First-principles data

In₄Te₂SeS (R3m) by r2SCAN+D3(BJ) → hole effective mass (harmonic mean over directions) 0.187 mₑ
rutile VO2 (P42/mnm), +2.25% shear strain between [110] and [001] by MS-B86bl → computed energy band gap 0.00 eV; vs measured: unstrained VO2 (monoclinic): band gap 0.7 eV (semiconducting phase below 68 C)
Sn₂CuPd₂Ni₃ (Pm) by DFT-PBEsol → DOS near EF (about ±0.2 eV) 0.522 states/eV per atom
MgAgInSe2S (P1), P1 order with 56% unlike pairs by DFT-PBEsol → cell volume per atom 25.7 Å3/atom
LuI3 (P63/m), +3.6% shear strain between [0001] and [11-20] by rev-vdW-DF2 → computed smallest valence-to-conduction band gap at the same k-point 2.208 eV; vs measured: unstrained LuI3 (R-3): band gap 4.2 eV
Mn₄V₂GeSi (I4mm) by r2SCAN+rVV10 (remark: doubtful) → magnetization M 0.25 μ_B/atom
Ru4NiGe5 (C2/m) by DFT-r2SCAN → formation energy per atom -0.10 eV atom⁻¹
C₅H₈Te₃ (C2/c), 4 GPa by HISS+SOC → computed smallest valence-to-conduction band gap at the same k-point 1.013 eV
IrUGe₂ (Immm) by DFT-PBEsol → DOS near EF (about ±0.4 eV) 1.606 states/eV per atom, spin polarization ratio near the Fermi energy 69.93 %, highest spin magnetic moment among all atomic sites 1.988 μ_B
MgSnPbTe₃ (Imm2) by DFT-HSE06 → largest Sn–ligand distance in the first coordination shell 3.284 Å
C₆H₄ClP₃ (P1̄) by r2SCAN+D3(BJ) → computed smallest valence-to-conduction band gap at the same k-point 1.246 eV
Co₃W (P4/mmm) by DFT (LDA) → DOS near EF (about ±0.2 eV) 1.106 states/eV per atom, spin polarization ratio near the Fermi energy -34.94 %, highest spin magnetic moment among all atomic sites 1.606 μ_B